Computed values

At the r2SCAN ΔSCF level, a-InGaZnO4 (undefected host, quenched structure no. 8) (remark: such values missed their lab check; a learned potential made the glass) shows a change in the site-averaged binding-energy spacing ΔEB(O 1s − In 3d) on going from crystalline In2O3 to the sample of 0.19 eV, a change in mean [BE(O 1s) − BE(Ga 2p)] vs. crystalline β-Ga2O3 of -0.17 eV and a change in the site-averaged binding-energy spacing ΔEB(O 1s − Zn 2p) on going from crystalline ZnO to the sample of -0.26 eV.

At the rev-vdW-DF2 level, the loss of one H atom from adsorbed CH3C(CH2)CHC(CH2)CH2 to the Ru(10-15) surface, leaving CH3C(CH)CHC(CH2)CH2* and H* (remark: not checked against measurements) shows a ΔE of reaction with adsorbates at infinite separation of 0.09 eV.

At the r²SCAN level, a C-for-Hf substitution (C_Hf) in monoclinic HfO2 [P21/c] (relaxed off-site C, interstitial–vacancy-like configuration, defect charge -4) shows an interatomic distance between C and the closest of the oxygen atoms neighboring it or its unrelaxed position of 1.46 Å, a k_stretch(C–O) for the O closest to C among those adjacent to it or to its initial site of 9.7 eV/Å², a carbon–oxygen separation (2nd closest O atom neighbouring C or its initial position) of 1.46 Å, a C–O bond-stretching force constant k (2nd closest O among the neighbours of C and of its original site) of 11.3 eV/Å², an interatomic distance between C and the closest of the hafnium atoms neighboring it or its unrelaxed position of 2.20 Å and a k_stretch(C–Hf) for the Hf closest to C among those adjacent to it or to its initial site of 11.3 eV/Å².

At the LC-ωPBE-D3(BJ)/SMD//B3LYP-D4 level, NH3-assisted hydrolysis of the Ga–O bond in the Ga2O3 cluster model Ga(OH)2(H2O)-OGa(OH)2(H2O) in aqueous solution (1 M etchant, +3 explicit H2O, hydrolytic cleavage) (remark: this method missed its lab check; includes the metal's uptake of water; the metal may hold too few waters; forms with a further bridge, which can be much lower, were left out) shows a Gibbs free energy of the reactant complex relative to the separated reactants at 25 °C of -24.7 kJ mol⁻¹, a free energy barrier to Ga–O bond breaking measured from the isolated reactants at 25 °C of 9.3 kJ mol⁻¹ and a G(product complex) − G(separated reactants) at 25 °C of -13.3 kJ mol⁻¹.

According to r2SCAN+rVV10, an unsupported (101) thin film of I41/amd anatase TiO2 with a thickness of 4 metal-atom layers (2×1 cell, with 1 × (O replaced by 2 F) on each face per 39 Å² cell) (remark: not checked against measurements) has a d_1,2 (cation layers numbered from the surface, mean of both surfaces) of 3.522 Å and a d_2,3 (cation layers numbered from the surface, mean of both surfaces) of 3.508 Å.

According to r2SCAN+rVV10, Sn cluster with 6 atoms on Mo(110) (most favorable stacked or standing-up configuration) has a shortest Sn-Sn distance in the cluster of 2.93 Å, a d_min(Mo_surf) of 2.66 Å, a total Bader charge of the cluster of -0.44 e, a μ_spin(cluster), Hirshfeld of 0.0 μB and an adhesion energy from a single-point free-cluster reference at the supported geometry (positive if bound) of 14.31 eV.

According to HSE06, the As–O complex (As_C–O_C) in cubic diamond (C) (lowest-energy configuration for each charge state) (remark: the pair may not be bound; a charge isn't stable at this strain) has an ε(+2/+1) − E_VBM at -2% (001) biaxial strain, lowest-energy orientation of -0.335 eV and an ε(+2/+1) − E_VBM at +2% (001) biaxial strain, lowest-energy orientation of -0.021 eV.

At the RPBE on r2SCAN geometries level, vacancy-assisted Mo migration in N1 Ta2 [P-31m] (replacing tantalum, with a tantalum-site vacancy as its partner) (remark: not checked against measurements; activation energies built on it missed their lab check) shows an activation energy for migration within the (001) plane of 3.46 eV, an upper-bound activation energy for migration in three dimensions of 4.22 eV and an energy of the highest solute–vacancy exchange transition state above the lowest-energy solute–vacancy pair of 3.26 eV.

According to transition-state theory on r2SCAN+rVV10, the reaction Si-N + NH3 → Si-NH2 + H-N of one molecule with one Si-N bond in Si28B24N54C8H10 model of amorphous SiBCN with 8 at.% hydrogen (one bond selected for low TS and product energies, r = 1.84 Å, CN(attacked Si) = 4 N, CN(leaving N) = 3 Si, angles to the bond at the leaving atom 108° and 129°) (remark: not checked against measurements; the glass is a bond-switching model; this glass's gap and easiest reactions may be those of defects; no tunnelling or back reaction) has a log₁₀ of the elementary-step rate constant in s⁻¹ once the molecule has reached the bond, at 400 °C of 7.7, a log10(r/s⁻¹) for the per-bond rate r at 400 °C and an equilibrium gas pressure of 1 bar of 7.7, a log₁₀ of the elementary-step rate constant in s⁻¹ once the molecule has reached the bond, at 900 °C of 9.8 and a log10(r/s⁻¹) for the per-bond rate r at 900 °C and an equilibrium gas pressure of 1 bar of 7.3.

According to r2SCAN+rVV10//rev-vdW-DF2, the reaction SiClF* → SiCl* + F* on Ni/Si-terminated NiSi(010) (axes b < a < c) (remark: the same calculation in rev-vdW-DF2 missed its lab check) has an energy barrier for the surface reaction from the adsorbed initial state of 0.48 eV.

According to RPBE//r2SCAN+rVV10, the etch step *Ga + *OH + HCl(g) → *Ga-Cl + H2O(g) (HCl turning OH into H2O) on hydroxylated β-Ga2O3(010), with 5.8 terminal OH and 5.8 bridging OH per nm² (1.37 nm² surface cell) (remark: not checked against measurements; no saddle was found) has a maximum energy increase from any state to any later state along the reaction path, counting desorption of 0.13 eV.

According to LDA, monoclinic (P21/c) HfO2 with Al on 12.5% of the cation sites and compensating vacancies on 3.12% of the O sites (clamped to the polar phase's (111) plane at 0% biaxial strain, in its own lowest orientation, one quasi-random Hf28Al4O62 cell) (remark: not checked against measurements) has a mean strain-clamped static permittivity, electronic plus ionic of 20.5, a static out-of-plane κ at fixed strain, long axis ≈55° and twofold axis ≈55° from the film normal, normal within its acute angle of 17.7, a ⟨ε∞⟩ of 4.74, a lowest eigenvalue of the clamped static dielectric tensor of 14.9, a middle eigenvalue of the static dielectric tensor at fixed strain of 19.2 and a largest principal static εr at constant strain of 27.5.

At the r2SCAN on HSE06 geometries level, the N–vacancy complex (N_O–V_La) in hexagonal La2O3 (charge +1, spin 1/2, on the O site with 4 La at a mean 2.39 Å, about C1 symmetry, nucleus: La with 6 O at 2.34 to 2.56 Å and 1 N at 3.26 Å, 3.26 Å from the atom with the most spin) (remark: the isotropic part lacks core polarization) shows a ¹³⁹La Fermi contact hyperfine coupling of -3.51 MHz and a ¹³⁹La dipolar hyperfine term A_dip (A∥ = A_iso + 2A_dip) of 0.99 MHz.

At the harmonic transition-state theory on r2SCAN+rVV10//rev-vdW-DF2 level, MoO2Br2* → MoO2Br* + Br* on the Si-terminated tetragonal MoSi2(112) surface (remark: the same calculation in rev-vdW-DF2 missed its lab check on barriers; the surface itself rearranges) shows a log10 of the reverse rate constant in s⁻¹ at 300 °C, per site at unit coverages of 1.4.

According to LAK on r2SCAN geometries, an O atom (bonded to 2 In and 1 Ga at 1.87 to 2.21 Å) in non-crystalline In-Ga oxide of metal composition In:Ga = 1:1 (undefected host, quenched structure no. 1) (remark: such values missed their lab check; a learned potential made the glass) has a ¹⁷O QCC (C_Q) of 3.61 MHz.

At the rev-vdW-DF2//r2SCAN+rVV10 level, the etch step H(g) → H (on its neighbour Si), with the surface's Ge-Si parted (the first reaction of H• near the Ge-Si dimer bond of (*Si)2(*SiH)GeH) on Si0.5Ge0.5(100)-(2×1), with one H on each dimer atom (bonded neighbors of one Si in the initial state: H (1.49 Å), Ge (2.38 Å), Ge (2.39 Å), Ge (2.44 Å), lateral cell area 1.22 nm²) (remark: not checked against measurements; its electronic state is in doubt; one random arrangement of the alloy) shows a reaction energy referenced to the separated reactants of -1.34 eV.

At the r2SCAN with semicore states level, an O atom (bonded to 1 In, 1 Ga and 2 Zn at 1.91 to 2.25 Å) in amorphous In-Ga-Zn-O (In:Ga:Zn = 1:1:2) (undefected host, quenched structure no. 1) (remark: such values missed their lab check; a learned potential made the glass; the sign means little, as η is near 1) shows a ¹⁷O QCC (C_Q) of 1.61 MHz.

At the LC-ωPBE-D3(BJ)/SMD//B3LYP-D4 with no outer waters and a literature proton hydration energy level, the aqueous half-reaction [MoO2Cl2(H2O)2] + e⁻ ⇌ [MoOCl2(OH)2(H2O)]⁻ (remark: the same calculation in ωB97M-V/SMD missed its lab check; the method's mean absolute error on like measurements is 0.44 V) shows a standard reduction potential E° versus the standard hydrogen electrode of 0.51 V.

According to a collision-limit estimate on CCSD(T)//PBE0-D3(BJ), the gas-phase reaction Fe(CO)4(PH3) → Fe(CO)4 + PH3 (remark: not checked against measurements; a ground state's spin is unsure; the program warned about an electronic state; a large T1 diagnostic) has an upper-limit estimate of log10(k∞ / s⁻¹) at T = 200 °C of 0.7, an upper-limit estimate of log10(k∞ / s⁻¹) at T = 300 °C of 3.9 and an upper-limit estimate of log10(k∞ / s⁻¹) at T = 400 °C of 6.2.

At the transition-state theory on RPBE with r2SCAN+rVV10's prefactor level, a single Cu adatom on W(110) with Pt in a quarter of its top layer (remark: not checked against measurements; the added element's arrangement is assumed) shows a Γ_hop per path in the easiest direction at 25 °C of 2.1e+06 s⁻¹, a Γ_hop per path in the easiest direction at 100 °C of 3.2e+07 s⁻¹, a Γ_hop per path in the easiest direction at 250 °C of 7.3e+08 s⁻¹ and a Γ_hop per path in the easiest direction at 400 °C of 4.1e+09 s⁻¹.

At the PBE0-D3(BJ)//ωB97X-D3(BJ) level, gas-phase AlH2(OSiH3) fragmenting into AlH(OSiH3) and atomic hydrogen (remark: not checked against measurements) shows a BDE at 0 K of 3.37 eV.

According to PBE0-D3(BJ)//ωB97X-D3(BJ), the gas-phase electron-impact dissociative ionization e + SeCl(SH) → SeCl⁺ + SH + 2e (remark: not checked against measurements) has a thermochemical onset at 0 K of 11.72 eV.

According to HSE06 on r2SCAN geometries, an extra Ru atom in amorphous HfO2 (charge +1, Fermi level at mid-gap, mean over cells' lowest sites) (remark: not checked against measurements; a learned potential made the glass) has an E_sol vs. isolated Ru atom of -2.97 eV.

At the harmonic transition-state theory on optB88-vdW//rev-vdW-DF2 level, the fragmentation of surface-bound Mo(HN(CH3)2)(NH2) into Mo(NH2) and HN(CH3)2 adsorbates on Mo/N-terminated beta-Mo2N(001) (remark: the same calculation in rev-vdW-DF2 missed its lab check on barriers) shows a log10(kf/s⁻¹) at 200 °C of 5.6, a log10(kf/s⁻¹) at 300 °C of 6.8, a log10(kf/s⁻¹) at 400 °C of 7.7 and a log10 of the reverse rate constant in s⁻¹ at 300 °C, per site at unit coverages of 8.4.

According to HSE06 ΔSCF on r2SCAN geometries, a Zn atom (neighbours O at 1.91, 1.97, 1.99 and 2.03 Å; nearest metal Ga at 2.89 Å) in amorphous In-Ga-Zn-O (In:Ga:Zn = 3:1:1) (undefected host, quenched structure no. 1) (remark: not checked against measurements; a learned potential made the glass) has a Zn 2p XPS binding energy shift vs. the mean over Zn atoms in the defect-free film of -0.16 eV.

According to LAK + Boltzmann transport with a constant mean free path, AlB2-type HfB2 [P6/mmm] (crystal structure from r2SCAN) (remark: the same calculation in r2SCAN missed its lab check) has an ordinary Hall coefficient R0 at 295 K in a weak field parallel to a (negative for electron-like carriers) of -15.7 ×10⁻¹⁰ m³/C, an ordinary weak-field Hall coefficient at 295 K with the field along the c axis (negative for electron-like carriers) of -9.27 ×10⁻¹⁰ m³/C and a direction-averaged ordinary low-field Hall coefficient RH at 295 K (negative for electrons) of -13.6 ×10⁻¹⁰ m³/C.

At the r2SCAN+rVV10 level, the reaction C-H* + RuO4 → C-(RuO4·H)* at a full inhibitor layer of butyl(dimethylamino)dimethylsilane (bound by SiMe2(nBu)(NMe2) + H* → SiC6H15* + C2H7N; 0.7 per nm²) on methylated a-SiO2 (SiOCH model) with 2.8 Si-CH3 and 1.4 OH per nm² (1.45 nm² supercell) (remark: one patch of a glass that a learned potential made; the slab may have a lower form) shows a length of the reacting H–O bond in the transition-state structure of 1.14 Å, a length of the reacting O–C bond in the transition-state structure of 2.31 Å and a length of the reacting C–H bond in the transition-state structure of 1.45 Å.

At the B2GP-PLYP-D3(BJ)//ωB97X-D3(BJ) level, gas-phase PHCl fragmenting into PH and atomic chlorine (remark: not checked against measurements) shows a BDE at 0 K of 3.24 eV.

At the transition-state theory on r2SCAN+rVV10 level, the reaction MoCl5 → MoCl4* + Cl* at a full inhibitor layer of butylphosphonic acid (bound by BuPO3H2 + OH* → PC4H10O3* + H2O; 1.4 per nm²), less one molecule per cell, on OH-terminated a-WO3 (4.1 OH/nm²) as a model for tungsten native oxide (1.46 nm² supercell, gas pressure 10 Pa) (remark: not checked against measurements; an unconfirmed saddle; one patch of a glass that a learned potential made; the product can fall back, so it assumes a further step that takes 1 s; with estimated vibrations) shows a log10(net TOF / s⁻¹) at 250 °C, without competing reactions of -4.0, a log10(net TOF / s⁻¹) at 400 °C, without competing reactions of -6.1 and a log10(net TOF / s⁻¹) at 550 °C, without competing reactions of -7.4.

According to r²SCAN, the Na–H complex (Na_Zn–H_i) in zinc-blende ZnS [F-43m] (charge 0, C3v symmetry, local vibrational mode: the 8th highest of 8, 2-fold degenerate, in a phonon gap) has a fraction of the mode's kinetic energy on a Zn atom 2.81 Å from the defect's Na atom (3rd largest fraction among 3 such atoms) of 0.06, a fraction of the mode's kinetic energy on a nearby Zn atom (largest contribution among 4 such atoms) of 0.06, a fraction of the mode's kinetic energy on a nearby Zn atom (2nd largest contribution among 4 such atoms) of 0.05, a modal KE fraction (nearby Zn, 3rd highest value of 4) of 0.05 and a mode kinetic energy fraction on the 4th-largest contributor of 4 nearby Zn atoms of 0.05.

At the ωB97X-D3(BJ) level, gaseous ZrF3(NMe2)⁺ (doublet, cation of: (dimethylamido)trifluorozirconium) shows a Hirshfeld charge q(Zr) of 1.12 e, a Hirshfeld (stockholder) charge of each F atom of -0.22 e, a net charge on the dimethylamino ligand from Hirshfeld population analysis of 0.54 e, an integrated spin density on the Zr atom (Hirshfeld partitioning) of 0.04, a Hirshfeld spin population on each F atom of 0.01 and a spin population (Hirshfeld) on N(CH3)2 of 0.95.

According to LDA on r2SCAN+rVV10 geometries, a free-standing (-111) film of 6 cation layers cut from monoclinic (P21/c) ZrO2 (bare, doped with 1 Ge for Zr per 44 Å² cell, dopants in the second cation layer) (remark: not checked against measurements) has a dopant solution energy (source: rutile GeO2, sink: monoclinic ZrO2) of 1.027 eV per Ge and a dopant-induced shift in the vacuum-level step ΔE_vac (dopant side minus far side) of -0.08 eV.